LiAgTiF<sub>6</sub> (space group P-31c) | HSE | theoretical bandgap: 4.02 eV
ScIn2S4 (space group R-3m), (0001) surface | rev-vdW-DF2 | work function Φ: 4.36 eV
Zr<sub>5</sub>N<sub>6</sub> (space group C2/m) | LDA | E<sub>form</sub>: -1.97 eV atom⁻¹
Co<sub>15</sub>B<sub>16</sub>As (space group Cm) | r²SCAN | E<sub>form</sub>: -0.11 eV atom⁻¹
NaTbSe<sub>2</sub> (space group I4<sub>1</sub>/amd) | rev-vdW-DF2 (remark: 4f moments left out) | net magnetic moment μ: 0.00 μ_B/atom
KNa2GdBr6 (space group P2_1, #4) | r2SCAN+U ΔSCF, scaled to measurement | estimated E<sub>abs</sub> (Ce³⁺, lowest 4f→5d): 3.50 eV
Pu<sub>3</sub>Sb<sub>4</sub> (space group I-43d) | r2SCAN+rVV10 | mass density: 10.36 g cm⁻³ | signed distance to the hull of all other phases (positive above): 46 meV per atom | energy of cohesion: 4.00 eV atom⁻¹ | total DOS at the Fermi energy: 0.59 per eV per atom
inverse spinel MgIn<sub>2</sub>S<sub>4</sub> (space group Imma) | r²SCAN | E<sub>form</sub>: -1.05 eV atom⁻¹
AgAsS (space group Pnma) | r²SCAN | mass density: 5.08 g cm⁻³ | signed distance to the hull of all other phases (positive above): 17 meV per atom | energy of cohesion: 3.02 eV atom⁻¹
C6O3N6 (space group P21/c) | r2SCAN+rVV10 | stabilisation energy of the self-trapped hole relative to the delocalised hole: 0.131 eV | separation between the STH level and the top of the valence band: 0.47 eV
(101)-oriented Zr<sub>5</sub>Ga<sub>3</sub> surface (space group I4/mcm) | r²SCAN | fluorine adsorption energy calculated with the r²SCAN functional: -2.965 eV
LuGa<sub>3</sub>Nb<sub>12</sub>O<sub>36</sub> (space group Cm) | r2SCANh | net magnetic moment μ: 0.00 μ_B/atom
MgSc<sub>2</sub>Se<sub>4</sub> spinel | r²SCAN | B<sub>0</sub>: 63 GPa
Sc<sub>4</sub>GaS<sub>2</sub> (space group Cmcm) | r2SCAN+rVV10 | cell volume per atom: 19.4 Å3/atom
TiPd<sub>5</sub> (space group Cmmm) | r²SCAN | cell volume per atom: 14.8 Å3/atom
Bi<sub>3</sub>Nb<sub>12</sub>ReO<sub>36</sub> (space group P1) | r²SCAN | shear modulus: 64 GPa | modulus of elasticity: 155 GPa